Crystal & Symmetry & Case & Functional & Static dielectric constant \\
\hline
chalcopyrite ZnSiN$_{2}$ & - & -1.2% biaxial strain in the (001) plane & DFT (PBEsol) & 9.3 \\
K$_{4}$BeAs$_{2}$ & R$\bar{3}$m & - & r2SCAN meta-GGA & 7.8 \\